Calculated properties

## β-Ga2O3 in C2/m, interstitial N, charge 0, at a 3-fold site of O, C1 symmetry, local vibrational mode: the only one, mainly a stretch of O-N
DFT (r2SCAN) results
mode kinetic energy fraction on the defect N: 0.52
normalized kinetic energy distribution (KED) weight in the mode for a neighboring O atom 1.33 Å away from the defect's N: 0.48

## monoclinic HfO2 in P21/c, Si on Hf's site next to Sn on Hf's site, charge +1, C1 symmetry, local vibrational mode: the 3rd highest of 3, mainly a stretch of O-Si
DFT (r2SCAN) results
remark: may lie within the host's longitudinal optical band
normalized kinetic energy distribution (KED) weight in the mode for a neighboring O atom 1.66 Å away from the defect's Si: 0.56
mode kinetic energy fraction on the defect Si: 0.20
normalized kinetic energy distribution (KED) weight in the mode for a neighboring O atom 1.68 Å away from the defect's Si: 0.10
normalized kinetic energy distribution (KED) weight in the mode for a neighboring O atom 1.64 Å away from the defect's Si: 0.05

## InGaZnO4 in P2/m, Al on Ga's site next to a vacancy of O, Ga and Zn ordered in rows, charge +2, C1 symmetry, local vibrational mode: the highest of 4, mainly a stretch of O-Al
DFT (r2SCAN) results
remark: the structure may be metastable in r2SCAN
normalized kinetic energy distribution (KED) weight in the mode for a neighboring O atom 1.73 Å away from the defect's Al: 0.57
mode kinetic energy fraction on the defect Al: 0.35
normalized kinetic energy distribution (KED) weight in the mode for a neighboring O atom 1.76 Å away from the defect's Al: 0.02

## hafnon (hafnium orthosilicate), B<sub>Si</sub>–H<sub>i</sub> complex, charge 0, C1 symmetry, local vibrational mode: the 2nd highest of 4
DFT (r2SCAN) results
mode kinetic energy fraction on the defect B: 0.67
mode kinetic energy fraction on O at 1.39 Å from the defect B atom (higher value of 2 such neighbors): 0.12
KE(O)/KE(mode) for O at 1.39 Å from defect B (lower ratio of 2 such atoms): 0.10
inclination to the c axis of the motion of the boron atom in the defect: 30 °

## diamond cubic silicon, O<sub>i</sub>–O<sub>i</sub> complex, charge 0, Cs symmetry, local vibrational mode: the 3rd highest of 4
DFT (r2SCAN) results
fraction of the mode's kinetic energy on a Si atom 1.62 Å from the defect's O atom: 0.36
fraction of the mode's kinetic energy on a Si atom 1.64 Å from the defect's O atom: 0.22
fraction of the mode's kinetic energy on one of the two O atoms of the defect: 0.15
modal KE fraction on the other defect O: 0.14
fraction of the mode's kinetic energy on a Si atom 1.65 Å from the defect's O atom: 0.12

## rutile stannic oxide, V<sub>Sn</sub>–H<sub>i</sub> complex, charge -3, C1 but nearly Cs symmetry, local vibrational mode: the 3rd highest of 3 found about its light atoms, mostly of atoms other than the defect's H, in a phonon gap
DFT (r2SCAN) results
remark: further local modes may be missing
normalized kinetic energy distribution (KED) weight in the mode for a neighboring O atom 0.98 Å away from the defect's H: 0.35
mode KE fraction on one nearby O: 0.32
mode KE fraction on one nearby Sn: 0.07
mode kinetic energy fraction on the defect H: 0.02

## 4H-SiC in P63mc, Cl on C's site next to Mg on Si's site, 4H polytype, charge -1, C1 symmetry, local vibrational mode: the only one, mostly of atoms other than the defect's Mg
DFT (r2SCAN) results
remark: may lie within the host's longitudinal optical band
fraction of the mode's kinetic energy on a C atom 2.02 Å from the defect's Mg atom (larger fraction of 2 such atoms): 0.29
mode KE fraction on one C at 2.02 Å from defect Mg (lower of 2 values): 0.19

## hexagonal boron nitride, Si<sub>B</sub>–H<sub>i</sub> complex, at the measured lattice, charge 0, C3v symmetry, local vibrational mode: the only one, mainly a stretch of Si-H
DFT (r2SCAN) results
mode kinetic energy fraction on the defect H: 0.97
fraction of the mode's kinetic energy on a Si atom 1.44 Å from the defect's H atom: 0.03
inclination to the c axis of the motion of the hydrogen atom in the defect: 1 °

## α-quartz silicon dioxide in P3<sub>2</sub>21, #154, C<sub>O</sub>–Ga<sub>Si</sub> complex, charge -1, C1 symmetry, local vibrational mode: the only one, mainly a stretch of Si-C, in a phonon gap
DFT (r2SCAN) results
mode kinetic energy fraction on the defect C: 0.43
fraction of the mode's kinetic energy on a nearby O atom (larger contribution of 2 such atoms): 0.17
fraction of the mode's kinetic energy on a Si atom 1.78 Å from the defect's C atom: 0.14
mode kinetic energy fraction on the smaller contributor of 2 nearby O atoms: 0.07
inclination to the c axis of the motion of the carbon atom in the defect: 49 °

## cubic indium sesquioxide, N<sub>i</sub>, charge +2, C1 symmetry, local vibrational mode: the 2nd highest of 3, an asymmetric O-N-O stretch
DFT (r2SCAN) results
mode kinetic energy fraction on the defect N: 0.61
normalized kinetic energy distribution (KED) weight in the mode for a neighboring O atom 1.36 Å away from the defect's N: 0.22
normalized kinetic energy distribution (KED) weight in the mode for a neighboring O atom 1.34 Å away from the defect's N: 0.15
angle of the mode eigenvector to a ⟨110⟩ axis at the defect's nitrogen atom: 12 °

## zinc-blende Si<sub>0.5</sub>Ge<sub>0.5</sub>, B<sub>i</sub>, an ordered alloy, charge -1, Cs symmetry, local vibrational mode: the highest of 5 found about its light atoms
DFT (r2SCAN) results
remark: the defect has a further local mode, which wasn't calculated; may depend on the cell's size and k-points
mode kinetic energy fraction on the defect B: 0.84
fraction of the mode's kinetic energy on a Si atom 2.06 Å from the defect's B atom: 0.07
fraction of the mode's kinetic energy on a Si atom 2.03 Å from the defect's B atom (larger fraction of 2 such atoms): 0.03
mode KE fraction on one Si at 2.03 Å from defect B (lower of 2 values): 0.03
fraction of the mode's kinetic energy on a Ge atom 2.07 Å from the defect's B atom: 0.02
angle of the mode eigenvector to a ⟨100⟩ axis at the defect's boron atom: 15 °

## ordered Hf<sub>0.5</sub>Zr<sub>0.5</sub>O<sub>2</sub> in Pc, #7, Sc<sub>Hf</sub>–H<sub>i</sub> complex, polar orthorhombic phase, Hf and Zr in alternate (001) planes, charge 0, C1 symmetry, local vibrational mode: the 3rd highest of 3, a bend or wag of H across its bond to O
DFT (r2SCAN) results
remark: may lie within the host's longitudinal optical band
mode kinetic energy fraction on the defect H: 0.70
normalized kinetic energy distribution (KED) weight in the mode for a neighboring O atom 0.97 Å away from the defect's H: 0.07

## baddeleyite (zirconium oxide), V<sub>Zr</sub>–H<sub>i</sub> complex, charge -3, C1 symmetry, local vibrational mode: the highest of 2, mainly a stretch of O-H
DFT (r2SCAN) results
remark: the structure may be metastable in r2SCAN
mode kinetic energy fraction on the defect H: 0.94
normalized kinetic energy distribution (KED) weight in the mode for a neighboring O atom 0.98 Å away from the defect's H: 0.06

## wurtzite gallium(III) nitride in P6<sub>3</sub>mc, #186, Ca<sub>Ga</sub>–Li<sub>Ga</sub> complex, charge -2, Cs symmetry, local vibrational mode: the 3rd highest of 5 found about its light atoms, in a phonon gap
DFT (r2SCAN) results
remark: the defect has a further local mode, which wasn't calculated; further local modes may be missing
mode kinetic energy fraction on the defect Li: 0.24
mode kinetic energy fraction on N at 1.99 Å from the defect Li atom (higher value of 2 such neighbors): 0.16
normalized kinetic energy distribution (KED) weight in the mode for a neighboring N atom 2.02 Å away from the defect's Li: 0.12
normalized kinetic energy distribution (KED) weight in the mode for a neighboring N atom 2.04 Å away from the defect's Li: 0.07
mode KE fraction on one nearby Ca: 0.07
KE(N)/KE(mode) for N at 1.99 Å from defect Li (lower ratio of 2 such atoms): 0.07

## β-silicon nitride, C<sub>Si</sub>–Hf<sub>Si</sub> complex, charge +1, C1 symmetry, local vibrational mode: the 2nd highest of 3
DFT (r2SCAN) results
mode kinetic energy fraction on the defect C: 0.62
normalized kinetic energy distribution (KED) weight in the mode for a neighboring N atom 1.38 Å away from the defect's C: 0.15
normalized kinetic energy distribution (KED) weight in the mode for a neighboring N atom 1.39 Å away from the defect's C: 0.11
normalized kinetic energy distribution (KED) weight in the mode for a neighboring N atom 1.35 Å away from the defect's C: 0.02
inclination to the c axis of the motion of the carbon atom in the defect: 64 °

## rutile titania in P4<sub>2</sub>/mnm, #136, H<sub>i</sub>, charge +1, Cs symmetry, local vibrational mode: the 2nd highest of 2, a bend or wag of H across its bond to O
DFT (r2SCAN) results
remark: the perfect host has unstable modes in r2SCAN
mode kinetic energy fraction on the defect H: 0.94
normalized kinetic energy distribution (KED) weight in the mode for a neighboring O atom 0.98 Å away from the defect's H: 0.03
inclination to the c axis of the motion of the hydrogen atom in the defect: 90 °